Simulation summary

Within r2SCAN, sylvanite AgAuTe4 (remark: only rough, in a semimetal) is found to have a ratio of the second-largest to the largest principal plasma energy of 0.97.

Sc4C3 (I-43d) was studied in r²SCAN+rVV10, where its fractional four-phonon contribution to the inverse lifetime of heat-carrying phonons at 300 K from Boltzmann transport theory at the r2SCAN level equals 11.0 %.

Hg2SeS (P-4m2) was studied in r2SCAN, where its atomic volume equals 28 A^3/atom.

Within r²SCAN+rVV10, chalcopyrite ZnSiAs2 is found to have a mass density of 4.76 g/cm^3, an E_hull (compound itself excluded from the hull) of -112 meV/atom and an E_coh of 3.42 eV per atom. Experiment gives it a density of 4.715 g/cm³ (chalcopyrite, X-ray).

defect chalcopyrite ZnIn2Te4 was studied in r2SCAN, where its low-frequency dielectric constant equals 12.

Within HSE06, CdTe (R3m, #160) is found to have a magnetic moment of 0.0 μB per atom.

NiCr2S4 (C2/m, #12) was studied in r2SCAN (remark: the magnetic order is undecided), where its largest local moment equals 2.62 μB, its magnetisation μ_0M equals 0.00 T and its magnetic energy difference ΔE = E_other − E_FM (lowest-energy other order) equals -69 meV per magnetic atom. When NiCr2S4 (C2/m) is measured, the ordered moment is 2 μB (monoclinic, for Cr, neutron diffraction).

Within strained cells' stresses (r²SCAN), Zn3Al2Se6 (R3, #146) is found to have a longitudinal modulus used as AMSET input of 81 GPa.

GaAlSb2 (R3m, #160) was studied in HSEsol, where its formation energy equals -0.2 eV per atom.

Pt4BeZn3 (P4/mmm, #123) was studied in r2SCAN, where its formation energy equals -0.7 eV per atom.

Within HSE06, RbCO2N3 (Pm, #6) is found to have an atomic volume of 22 A^3/atom.

Within r2SCAN, Zr2MoSi2 (P4/mbm, #127) is found to have a ρ(300 K) for 8 nm × 8 nm wire (r2SCAN, SOC-corrected where applicable) of 75.1 μΩ·cm, a Drude relaxation time at 300 K (r2SCAN, with any spin-orbit correction) of 18.4 fs, a phonon contribution to the resistivity at 77 K from Ziman's formula with the r2SCAN functional and any spin-orbit coupling (SOC) correction of 5.66 μΩ·cm, a ħω_p (r2SCAN, incl. any SOC correction) of 2.49 eV, a r2SCAN phonon-limited temperature coefficient of resistivity α at 300 K with any correction for spin-orbit coupling of 0.379 % per K and a ratio of the largest to the smallest principal resistivity of 1.05.

In4SnS8 (R3m, #160) was studied in HSEsol, where its calculated smallest direct band-gap energy E_g,dir equals 1.36 eV, its bandgap calculated with spin–orbit coupling (SOC) equals 1.31 eV, its mass density equals 4.64 g/cm^3 and its E_hull (compound itself excluded from the hull) equals 18 meV/atom. As measured, In4SnS8 (Fd-3m) has a band gap of 2.0 eV (approximate).

Within HSE06, BaCa3SiN4 (I4_1/a, #88) is found to have a calculated smallest direct band-gap energy E_g,dir of 2.69 eV, a bandgap calculated with spin–orbit coupling (SOC) of 2.38 eV, a mass density of 3.85 g/cm^3 and an E_hull (compound itself excluded from the hull) of 32 meV/atom.

Mg2NiIn8 (P4/mmm, #123) was studied in r²SCAN, quasi-harmonic to first order, where its α_V/3 at 300 K (r2SCAN) equals 27.8 10⁻⁶/K, its r2SCAN-calculated mean Grüneisen constant at 300 K equals 2.34 and its (∂P/∂T)_V at 300 K (r2SCAN) equals 4.19 MPa/K.

Within r²SCAN+rVV10, In3Te (10-17) (R-3m, #166) is found to have a WF of 4.0 eV.

Zr3Co4Ge2Si2 (Immm, #71) (gap: HSE06) was studied in Meep, on PBEsol, where its mask-induced best-focus difference between two pitches equals 6.1 nm and its photomask dense-line image contrast equals 94.5 %.

Within r2SCAN, the (111) surface of Ba2PdGa7 (P4mm) is found to have an E_surf of 0.8 J/m2.

trigonal Cr2S3 (0001) was studied in r2SCAN (remark: may be polar), where its E_surf equals 0.9 J/m2.

Within HSE06 with independent particles, at long wavelengths, Ba2MgMoO6 (Fm-3m) (wavelength: 193) is found to have a n(0) (HSE06, IPA) of 2.15 and a zero-frequency IPA birefringence from the HSE06 band structure of 0.000.

Within HSE06, V2OF5 (P1, #1) is found to have a calculated E_gap of 2.5 eV.

Within r²SCAN+rVV10, with independent particles, Sc5SnTe5 (C2/m, #12) is found to have a k (film, λ = 365 nm) of 1.86 and an index of refraction of the film at 365 nm of 2.55.

Within G0W0 with spin-orbit coupling, Mg2Cd3TeS4 (I-4m2) is found to have a calculated E_gap of 2.1 eV.

Within PBEsol, with HSE06's band energies, sphalerite ZnTe (carriers: both) is found to have an ambipolar mobility of 250.7 cm² V⁻¹ s⁻¹.